Al₃Cu₂Ni (space group No. 65); DFT (r2SCAN); absorption of a small sphere in water (400 to 700 nm): 12 μm²/μm³; absorption of a small sphere in water (700 to 1350 nm): 5.2 μm²/μm³
α-PdSn₂; DFT (r2SCAN); absorption of a small sphere in water (400 to 700 nm): 11 μm²/μm³; absorption of a small sphere in water (700 to 1350 nm): 4.1 μm²/μm³
MgOSc₂Y (space group No. 123); DFT (r2SCAN); absorption of a small sphere in water (400 to 700 nm): 20 μm²/μm³; absorption of a small sphere in water (700 to 1350 nm): 5.9 μm²/μm³
CoCu₂Ni (space group No. 160); DFT (r2SCAN); absorption of a small sphere in water (400 to 700 nm): 17 μm²/μm³; absorption of a small sphere in water (700 to 1350 nm): 3.7 μm²/μm³
delta-Al₃Ni₂ (space group No. 164); DFT (r2SCAN); absorption of a small sphere in water (400 to 700 nm): 16 μm²/μm³; absorption of a small sphere in water (700 to 1350 nm): 8.3 μm²/μm³
AgBa₄Te₃ (space group No. 47); r²SCAN+rVV10; absorption of a small sphere in water (400 to 700 nm): 7.5 μm²/μm³; absorption of a small sphere in water (700 to 1350 nm): 3.3 μm²/μm³
BaSrZn₃ (space group No. 63); r²SCAN+rVV10; absorption of a small sphere in water (400 to 700 nm): 43 μm²/μm³; absorption of a small sphere in water (700 to 1350 nm): 5.7 μm²/μm³
Y2Cu3Au (space group Fmmm); DFT (r2SCAN); absorption of a small sphere in water (400 to 700 nm): 29 μm²/μm³; absorption of a small sphere in water (700 to 1350 nm): 3.5 μm²/μm³
NiPTa (space group No. 62); DFT (r2SCAN); absorption of a small sphere in water (400 to 700 nm): 12 μm²/μm³; absorption of a small sphere in water (700 to 1350 nm): 5.2 μm²/μm³
B₂Co₅Mg₂Ti (space group No. 127); DFT (r2SCAN); absorption of a small sphere in water (400 to 700 nm): 14 μm²/μm³; absorption of a small sphere in water (700 to 1350 nm): 5.3 μm²/μm³
Pd₆ScSi₄ (space group No. 187); DFT (r2SCAN); absorption of a small sphere in water (400 to 700 nm): 14 μm²/μm³; absorption of a small sphere in water (700 to 1350 nm): 6.1 μm²/μm³
A15 SbV₃; DFT (r2SCAN); absorption of a small sphere in water (400 to 700 nm): 11 μm²/μm³; absorption of a small sphere in water (700 to 1350 nm): 3.1 μm²/μm³
Cu₂Ni₂Ti (space group No. 71); DFT (r2SCAN); absorption of a small sphere in water (400 to 700 nm): 11 μm²/μm³; absorption of a small sphere in water (700 to 1350 nm): 5.1 μm²/μm³
Au₃Ca₄Sn (space group No. 25); DFT (r2SCAN); absorption of a small sphere in water (400 to 700 nm): 30 μm²/μm³; absorption of a small sphere in water (700 to 1350 nm): 7.6 μm²/μm³
AlSn₃Sr₂Zn₄ (space group No. 115); DFT (r2SCAN); absorption of a small sphere in water (400 to 700 nm): 10 μm²/μm³; absorption of a small sphere in water (700 to 1350 nm): 6.5 μm²/μm³
La4PtAl (space group P21/m); DFT (r2SCAN); absorption of a small sphere in water (400 to 700 nm): 20 μm²/μm³; absorption of a small sphere in water (700 to 1350 nm): 4.3 μm²/μm³